Calculated properties

r²SCAN run on Ba8Mn8O21 (#5) finished: enthalpy of formation = -2.56 eV/atom
r²SCAN+U run on Cu3VO5 (#12) finished: enthalpy of formation = -1.30 eV/atom
r²SCAN run on SrFe4Si2P2 (#129) finished: enthalpy of formation = -0.53 eV/atom
r²SCAN run on Li2(OH)Cl (lithium hydroxychloride) (#62) finished: G = 10 GPa, elastic modulus (E) = 27 GPa